{"formula": "CaPt2", "sg": "P63/mmc", "case": "r2SCAN structure", "xc": "r²SCAN + Boltzmann transport with a constant mean free path", "remark": "this method missed its lab check; a component's sign depends on the scattering that is assumed", "ordinary weak-field Hall coefficient at 295 K (negative if electron-like) (field along a) [×10⁻¹⁰ m³/C]": -5.46, "ordinary weak-field Hall coefficient at 295 K (negative if electron-like) (field along c) [×10⁻¹⁰ m³/C]": -2.28, "ordinary weak-field Hall coefficient at 295 K (negative if electron-like) (averaged over directions) [×10⁻¹⁰ m³/C]": -4.40}
{"formula": "Zr5Pb3Si", "sg": "P63/mcm", "case": "r2SCAN structure", "xc": "PBEsol + Boltzmann transport with a constant mean free path", "remark": "the same calculation in r2SCAN missed its lab check; the mean Hall coefficient's sign depends on the scattering that is assumed", "ordinary weak-field Hall coefficient at 295 K (negative if electron-like) (field along a) [×10⁻¹⁰ m³/C]": -0.350, "ordinary weak-field Hall coefficient at 295 K (negative if electron-like) (field along c) [×10⁻¹⁰ m³/C]": 6.29, "ordinary weak-field Hall coefficient at 295 K (negative if electron-like) (averaged over directions) [×10⁻¹⁰ m³/C]": 1.86}